[r2SCAN+rVV10] La6CuSb2 (P-62m): total spin magnetic moment with spin-orbit coupling = 2.77 μB per formula unit
[r²SCAN] ZrFe2SiC (Cmcm, orthorhombic): logarithmic volume derivative of the magnetic moment = 1.81, bulk modulus −V(∂P/∂V) = 177 GPa